Calculated properties

Within LAK with a full core hole on r²SCAN geometries, an O atom (of a hydroxyl; neighbours Ga at 1.89 Å (which has 4 O), Ga at 2.11 Å (5 O); H at 0.971 Å; 0.97 Å from the defect) at interstitial H (charge +1; as a hydroxyl; nearest metals Ga at 2.4 Å, Ga at 2.5 Å, Ga at 3.2 Å, Ga at 3.2 Å and In at 3.5 Å) in amorphous oxide with a metal composition of In:Ga:Zn = 2:3:1 (spectrum broadened by 1 eV, photon energies calibrated using the experimental ZnO peak) (remark: not checked against measurements; a learned potential made the glass; includes a lasting rearrangement of the glass) is found to have a cross section at the 1st of 2 maxima in the O K-edge NEXAFS spectrum of 1.65 Mb and an O K-edge XANES peak height (absolute cross section, 2nd of 2 peaks) of 0.47 Mb. Within LAK with a full core hole on r²SCAN geometries, an O atom (neighbours Ga at 1.88 Å (which has 4 O), Zn at 2.07 Å (4 O), In at 2.10 Å (4 O), Zn at 2.49 Å (5 O); 2.48 Å from the defect) at an O vacancy (charge +2; the missing O was bonded to 1 In, 1 Ga and 2 Zn; nearest metals In at 2.2 Å, Zn at 2.3 Å, Ga at 2.5 Å, Zn at 2.6 Å and In at 3.6 Å) in amorphous oxide with a metal composition of In:Ga:Zn = 3:2:1 (spectrum broadened by 1 eV, photon energies calibrated using the experimental ZnO peak) (remark: not checked against measurements; a learned potential made the glass; includes a lasting rearrangement of the glass) is found to have a cross section at the 1st of 2 maxima in the O K-edge NEXAFS spectrum of 1.31 Mb and an O K-edge XANES peak height (absolute cross section, 2nd of 2 peaks) of 0.94 Mb. An O atom (neighbours Ga at 1.83 Å (which has 5 O), Zn at 1.84 Å (4 O), Zn at 1.97 Å (4 O)) in a-Ga-Zn-O (cation ratio Ga:Zn = 2:1) (defect-free quenched model 8 in its rearranged, lower-energy state, convolved with a 1 eV broadening function, energy axis calibrated on the observed ZnO peak) was studied in LAK with a full core hole on r²SCAN geometries (remark: not checked against measurements; a learned potential made the glass), where its cross section at the 1st of 3 maxima in the O K-edge NEXAFS spectrum equals 1.00 Mb, its O K-edge XANES peak height (absolute cross section, 2nd of 3 peaks) equals 0.48 Mb and its absolute height of the 3rd of 3 oxygen K-edge absorption peaks equals 0.48 Mb. An O atom (neighbours Ga at 1.84 Å (which has 4 O), Ga at 1.91 Å (5 O), Ga at 2.03 Å (5 O)) in a-Ga-Zn-O (cation ratio Ga:Zn = 5:1) (quenched sample no. 4, free of defects, convolved with a 1 eV broadening function, energies calibrated on the observed peak of ZnO) was studied in LAK with a full core hole on r²SCAN geometries (remark: not checked against measurements; a learned potential made the glass), where its cross section at the 1st of 2 maxima in the O K-edge NEXAFS spectrum equals 1.44 Mb and its O K-edge XANES peak height (absolute cross section, 2nd of 2 peaks) equals 0.55 Mb. An O atom (neighbours Zn at 2.00 Å (which has 4 O), Zn at 2.02 Å (5 O), In at 2.11 Å (6 O), In at 2.19 Å (6 O)) in a-In-Zn-O (cation ratio In:Zn = 2:1) (quenched sample no. 1, free of defects, convolved with a 1 eV broadening function, energies calibrated on the observed peak of ZnO) was studied in LAK with a full core hole on r²SCAN geometries (remark: not checked against measurements; a learned potential made the glass), where its cross section at the 1st of 3 maxima in the O K-edge NEXAFS spectrum equals 0.79 Mb, its O K-edge XANES peak height (absolute cross section, 2nd of 3 peaks) equals 0.77 Mb and its absolute height of the 3rd of 3 oxygen K-edge absorption peaks equals 0.78 Mb. An O atom (neighbours Ga at 1.87 Å (which has 5 O), Ga at 1.89 Å (4 O), Zn at 2.00 Å (4 O), In at 2.24 Å (6 O)) in InGaZnO$_4$ (amorphous, quench rate = 3 K/ps) (quenched sample no. 8, free of defects, convolved with a 1 eV broadening function, energies calibrated on the observed peak of ZnO) was studied in LAK with a full core hole on r²SCAN geometries (remark: not checked against measurements; a learned potential made the glass), where its cross section at the 1st of 2 maxima in the O K-edge NEXAFS spectrum equals 1.40 Mb and its O K-edge XANES peak height (absolute cross section, 2nd of 2 peaks) equals 0.48 Mb. An O atom (neighbours Ga at 1.91 Å (which has 3 O), Zn at 2.00 Å (4 O), Zn at 2.00 Å (4 O), Zn at 2.17 Å (4 O); 2.48 Å from the defect) at an O vacancy (charge 0; the missing O was bonded to 1 Ga and 3 Zn; nearest metals Ga at 1.4 Å, Zn at 1.7 Å, Zn at 2.0 Å, Zn at 2.3 Å and Zn at 3.4 Å) in amorphous Ga-Zn oxide (Ga:Zn = 1:5) (1 eV broadening, energy scale calibrated to ZnO's measured peak) was studied in r²SCAN with a full core hole (remark: not checked against measurements; a learned potential made the glass), where its cross section at the 1st of 2 maxima in the O K-edge NEXAFS spectrum equals 1.15 Mb and its O K-edge XANES peak height (absolute cross section, 2nd of 2 peaks) equals 0.61 Mb. An O atom (neighbours Ga at 1.92 Å (which has 5 O), In at 2.09 Å (5 O), In at 2.18 Å (6 O)) in amorphous In-Ga oxide (In:Ga = 2:1) (defect-free, quenched sample 4, 1 eV broadening, energy scale calibrated to ZnO's measured peak) was studied in LAK with a full core hole on r²SCAN geometries (remark: not checked against measurements; a learned potential made the glass), where its cross section at the 1st of 2 maxima in the O K-edge NEXAFS spectrum equals 0.79 Mb and its O K-edge XANES peak height (absolute cross section, 2nd of 2 peaks) equals 0.96 Mb.